Calculated properties

Within HISS+SOC, monoclinic Ni₂CuTe₄S₂ (space group Cm, monoclinic) is found to have a calculated band gap of 0.0 eV.

A neutral vanadium antisite on the Nb site (site 2 of 2) in orthorhombic Nb₂WVS₈ (space group Pmm2, orthorhombic) (pure-element reservoirs, 24-atom supercell) was studied in rVV10, where its formation energy equals 0.5 eV.

Within r2SCAN+D3(BJ), the (100) surface plane of tetragonal BaAl₂Te₄ (space group P4/nbm, tetragonal) (4.2 Å thin film) is found to have an electron affinity of 3.0 eV.

Within PBEsol, a neutral Ge vacancy (site 6 of 8) in monoclinic TaMo₂RuGe₈ (space group Pm, monoclinic) (pure-element reservoirs, 24-atom supercell) is found to have a formation energy of 1.8 eV.

Within HSE06, Sb incorporated on the Ta sublattice in rhombohedral Ba₂LaTaO₆ (space group R-3, rhombohedral) (1 in every 4 substituted) is found to have a calculated widest gap near the Fermi level of 5.247 eV and a calculated gap between filled and empty levels of 5.247 eV.

Ge incorporated on the Si sublattice in beta-KSiH₃ (space group Pnma, orthorhombic) (1 in every 8 substituted) was studied in PET-OMat-S (machine-learned potential), where its substitution energy equals 0.0 eV.

Within PBEsol, the (11-20) surface plane of trigonal CaY₂Te₃ (space group P-3m1, trigonal) (6.5 Å thin film) is found to have a density of states within about 0.2 eV of the Fermi level of 0.420 states/eV per atom.

monoclinic AgMnO₂ (space group C2/m, monoclinic) was studied in HSE06 (remark: not the ground state), where its shortest distance between two atoms equals 1.923 Å.